DFT results

Crystal; Symmetry; Method; Remark; Magnetic moment [μB per atom]
ordered SrI0.5Cl1.5; No. 160; r2SCAN+rVV10; -; 0.00
sodium hafnate; No. 12; DFT (PBE); -; 0.00
F9Lu2Rb2Tl; No. 164; HSE06 hybrid DFT; -; 0.00
AuClCsI2; No. 12; DFT (PBE); -; 0.00
Cr3F20FeMn4; No. 2; r2SCAN+U; -; 0.86
GdN5U4; No. 11; r2SCAN meta-GGA; the magnetic order is undecided; 0.00
Br5LuSc2Te2; No. 2; r2SCAN+D4; -; 0.00
CaGeLiSe3; No. 162; HSEsol; -; 0.00
CdCl6Cs2Pt; No. 139; r2SCAN meta-GGA; -; 0.00
Fe3Mn6O16Si3; No. 5; r2SCAN meta-GGA; the magnetic order is undecided; 0.00
CuI4In; No. 82; DFT (PBE); -; 0.00
CaF3Li; No. 167; DFT (PBE); -; 0.00
europium orthoniobate; No. 15; HSE06 hybrid DFT; -; 1.00
scandium oxide; No. 167; r2SCAN+U; -; 0.00
BiOsO4; Cmcm; r2SCAN meta-GGA; -; 0.00
KMoF4; P4/mmm; r2SCAN+U; -; 0.00